1. amorphous HfO2 on amorphous SiO2 (model 2), Hf atom (bonded to 6 O at 2.01 to 2.30 Å; 6.1 Å into the amorphous HfO2 from the interface) in a stack: HSE06 (remark: one small model of the interface) ground-state intrinsic atomic orbital (IAO) charge on the hafnium atom 1.57 e